At the r²SCAN level, an In atom (bonded to 6 O at 2.07 to 2.39 Å) in amorphous In-Ga-Zn oxide (In:Ga:Zn = 3:1:2) (defect-free, quenched sample 5) (remark: such values missed their lab check, which had only other elements; a learned potential made the glass) shows a C_Q(¹¹⁵In) of -229 MHz and an EFG asymmetry parameter η of 0.23.